Simulation summary

NiAs-type ScTe in P63/mmc, +3% biaxial strain in the (0001) plane / PBEsol / density of states within about 0.2 eV of the Fermi level 0.762 states/eV per atom / energy relative to the unstrained cell 7.676 meV/atom / mean in-plane stress, positive in tension 1.624 GPa
In2AlSb3 in No. 164 / vdW-DF-C09 / density of states within about 0.2 eV of the Fermi level 0.576 states/eV per atom
AlW2Mo3 in No. 6, under biaxial strain of +2% in the (100) plane, other dimensions fixed / LDA / density of states within about 0.2 eV of the Fermi level 0.588 states/eV per atom
CoCuAl2 in P4/mmm / LDA / density of states within about 0.2 eV of the Fermi level 0.472 states/eV per atom / mean Fermi velocity 4.622 10⁵ m/s / largest spin moment on one atom 0.000 μB
PtCuSn2 in No. 164, biaxially strained by +0.8% in the (0001) plane / PBE / density of states within about 0.2 eV of the Fermi level 0.386 states/eV per atom / mean Fermi velocity 8.730 10⁵ m/s
BiSbTe4 in No. 187 / PBE+D3(BJ) / density of states within about 0.2 eV of the Fermi level 0.710 states/eV per atom
HfNb2TaC4 in No. 160, in the HfNb2VC4 lattice / r²SCAN / density of states within about 0.2 eV of the Fermi level 0.273 states/eV per atom
B4N2AsP in P1, +2% uniaxial strain along [001] / r2SCAN+rVV10 / density of states within about 0.2 eV of the Fermi level 0.138 states/eV per atom
MnFe2Si in No. 225 / LDA / density of states within about 0.2 eV of the Fermi level 1.017 states/eV per atom / mean Fermi velocity 1.326 10⁵ m/s / spin polarisation near the Fermi level 95.43 % / largest spin moment on one atom 2.390 μB
NbSiC2 in No. 156 / PBEsol+SOC / density of states within about 0.2 eV of the Fermi level 0.587 states/eV per atom / mean Fermi velocity 3.027 10⁵ m/s
SnSi2Ge3 in No. 156 / PBE / density of states within about 0.2 eV of the Fermi level 0.045 states/eV per atom / shear modulus (Hill average) 43.07 GPa / Young's modulus (Hill average) 104.4 GPa / elastic constant C11 121.5 GPa / elastic constant C12 33.15 GPa / elastic constant C13 25.27 GPa
Co3NiSi4 in No. 146 / PBEsol / density of states within about 0.2 eV of the Fermi level 0.403 states/eV per atom
Hg2PBr in No. 160 / PBE+D4 / density of states within about 0.2 eV of the Fermi level 0.129 states/eV per atom
Si5C in No. 119, +2% [001] uniaxial strain / optB88-vdW / density of states within about 0.2 eV of the Fermi level 0.028 states/eV per atom / energy relative to the unstrained cell 3.577 meV/atom / uniaxial stress, positive in tension 3.459 GPa
MgCuO2 in Cm / PBE / density of states within about 0.2 eV of the Fermi level 0.677 states/eV per atom / spin polarisation near the Fermi level -77.56 % / largest spin moment on one atom 0.604 μB
Al3Ti3C4 in No. 156, in the Hf3Ti3C4 lattice / PBEsol / density of states within about 0.2 eV of the Fermi level 0.580 states/eV per atom
LiNbF3 in No. 194 / LAK / density of states within about 0.2 eV of the Fermi level 1.168 states/eV per atom
HfPtS2Te2, two-dimensional crystal / r²SCAN / density of states within about 0.2 eV of the Fermi level 0.218 states/eV per atom
Zr2WTiSi4 in Pm / RPBE / density of states within about 0.2 eV of the Fermi level 0.535 states/eV per atom
NbW in No. 65, at a pressure of 9 GPa / revPBE / density of states within about 0.2 eV of the Fermi level 0.619 states/eV per atom
Ca2AgSn in Amm2, -1.6% uniaxial strain along [001] / PBE / density of states within about 0.2 eV of the Fermi level 0.519 states/eV per atom
NbMoC2 in Pmm2, +0.5% biaxial strain in the (001) plane / PBEsol / density of states within about 0.2 eV of the Fermi level 0.626 states/eV per atom / mean Fermi velocity 3.671 10⁵ m/s / energy relative to the unstrained cell 1.170 meV/atom / mean in-plane stress, positive in tension 3.392 GPa
Cu2NiSn in Cmcm, +1% biaxial strain in the (001) plane / LDA / density of states within about 0.2 eV of the Fermi level 0.434 states/eV per atom / energy relative to the unstrained cell 1.622 meV/atom / mean in-plane stress, positive in tension 2.123 GPa
Au3Cd2 in No. 12, uniaxially strained by +1% along [010], zero transverse strain / PBEsol / density of states within about 0.2 eV of the Fermi level 0.270 states/eV per atom / energy relative to the unstrained cell 0.615 meV/atom / uniaxial stress, positive in tension 1.462 GPa
TaSnTe4 in No. 10 / r²SCAN / density of states within about 0.2 eV of the Fermi level 0.367 states/eV per atom
hcp ruthenium metal / TPSS / density of states within about 0.2 eV of the Fermi level 0.767 states/eV per atom / mean Fermi velocity 7.032 10⁵ m/s
HfMo2N3 in No. 164 / PBEsol / density of states within about 0.2 eV of the Fermi level 0.497 states/eV per atom
palladium ditelluride in No. 164, at a pressure of 8 GPa / LAK / density of states within about 0.2 eV of the Fermi level 0.445 states/eV per atom / mean Fermi velocity 7.453 10⁵ m/s
D022 VNi3 in No. 139 / PBE / density of states within about 0.2 eV of the Fermi level 0.662 states/eV per atom / mean Fermi velocity 2.740 10⁵ m/s
La2CoSnO6 in No. 225, at a pressure of 10 GPa / r²SCAN / density of states within about 0.2 eV of the Fermi level 0.574 states/eV per atom / spin polarisation near the Fermi level -82.83 % / largest spin moment on one atom 2.412 μB
SnPb4C3Ge2 in No. 156 / r²SCAN / density of states within about 0.2 eV of the Fermi level 0.382 states/eV per atom
Mo2ReS5Se, sheet, -1% uniaxial strain along a shortest lattice vector / PBEsol / density of states within about 0.2 eV of the Fermi level 0.500 states/eV per atom / energy relative to the unstrained cell 1.270 meV/atom / uniaxial stress, positive in tension -1.048 N/m